crystal; symmetry; functional; formation energy from the elements [eV/atom]
YHfCoGe2; #119; MACE-MPA-0 (machine-learned potential); -0.60
BaBi; P63/mmc; optPBE-vdW; -0.92